First-principles data

crystal; space group; system; measured; method; remark; result
T2-MgAl2C2; P-3m1; -; -; GW (G0W0@PBE); -; calculated direct band gap 3.802 eV
beta-cristobalite-type GeO2; I-42d; -; GeO2 (phase not stated): formation enthalpy -554.8 kJ/mol (298 K); RPBE; -; formation energy per atom -1.4 eV/atom
fluorite-type PtGa2; Fm-3m; -; -; r²SCAN; -; "average DOS within approximately ±0.2 eV of the Fermi level 0.352 states/eV per atom; average electron speed at the Fermi level 11.40 10⁵ m/s; polarization-averaged intraband plasma energy 8.457 eV; (ρλ)_avg over directions 8.156 10⁻¹⁶ Ω m²"
HgF2; Fm-3m; [111] axis strained uniaxially by -2.4%; -; r²SCAN; doubtful; calculated electronic band gap 1.4 eV
Cu2O; Pn-3m; at a pressure of 4 GPa; Cu2O (Pn-3m) at ambient pressure: hole mass 0.58 m_e (cyclotron resonance); TPSS; -; orientationally averaged effective hole mass (harmonic average) 0.370 m_e
tetragonal LaC2; I4/mmm; +2% biaxial strain in the (001) plane; -; r²SCAN; -; "average DOS within approximately ±0.2 eV of the Fermi level 0.324 states/eV per atom; average electron speed at the Fermi level 7.577 10⁵ m/s; polarization-averaged intraband plasma energy 5.756 eV; Drude plasma frequency for light polarized in the basal plane 5.165 eV; intraband plasma frequency ωp (E ∥ c) 6.784 eV; (ρλ)_avg over directions 12.76 10⁻¹⁶ Ω m²"
LuRu; Pm-3m; -; -; GGA-PBEsol; without LO-TO splitting; highest optical phonon frequency at Γ 156 cm^-1
tetragonal ZrO2; -; [110] axis strained uniaxially by +3%; -; GGA-PBE; -; "orientationally averaged effective hole mass (harmonic average) 1.412 m_e; strain energy Es 12.05 meV/atom; σ (uniaxial, tension positive) 11.41 GPa"
InAl2PAs2; I-4m2; -0.75% isotropic strain within the (001) plane; -; GGA-PBEsol; -; V/N 23 Å^3/atom
TiHfCN; P4/mmm; -; -; PET-OMat-S (machine-learned potential); -; "isotropic shear modulus μ (Hill approximation) 173.7 GPa; Hill Young's modulus EH 421.8 GPa; stiffness matrix element C11 493.4 GPa; stiffness matrix element C12 167.6 GPa; stiffness matrix element C13 106.5 GPa; stiffness matrix element C33 470.1 GPa"
InAlN2; P3m1; -2.4% isotropic strain within the (10-10) plane; -; CHGNet 0.3.0 (machine-learned potential); -; "strain energy Es 11.81 meV/atom; average in-plane stress (tensile positive) -5.786 GPa"
Ti2CGe MAX phase; P6_3/mmc; at a pressure of 3 GPa; -; r²SCAN; -; average DOS within approximately ±0.2 eV of the Fermi level 0.385 states/eV per atom
KF; Fm-3m; -; shear modulus 17 GPa (rocksalt), Young's modulus 41 GPa, C11 65.6 GPa (NaCl structure, single crystal, 298 K, adiabatic, ultrasonic), C12 14.6 GPa (NaCl type, single crystal, 298 K), C44 12.52 GPa (NaCl type, single crystal, 300 K, adiabatic); GGA-PBEsol; -; "isotropic shear modulus μ (Hill approximation) 18.43 GPa; Hill Young's modulus EH 46.88 GPa; stiffness matrix element C11 72.69 GPa; stiffness matrix element C12 15.00 GPa; stiffness matrix element C44 13.55 GPa; highest Gamma-point phonon wavenumber of the calculated cell 204.0 cm^-1"
zinc-blende ZnSe; -; -; formation enthalpy -163 kJ/mol, or -0.8447 eV/atom (298 K); GGA-PBE; -; formation energy per atom -0.7 eV/atom
rock-salt TiC; Fm-3m; at 6 GPa; "TiC (NaCl (B1) type, Fm-3m) at ambient pressure: a = 4.329 Å (stoichiometric composition); TiC (fcc, Fm-3m) at ambient pressure: density 4.93 g/cm³"; GGA-PBEsol; -; "lattice parameter along the a axis 4.263 angstrom; ρ 5.135 g/cc; avg. NN distance rNN 2.131 angstrom; minimum distance from C to its nearest neighbors 2.131 angstrom; longest center-to-vertex distance in the C coordination polyhedron 2.131 angstrom; ΔV/V -2.127 %"
CaMg2Sb2; P-3m1; -1.5% biaxial strain in the (0001) plane, other dimensions held; -; mBJ; -; me* 0.35 m_e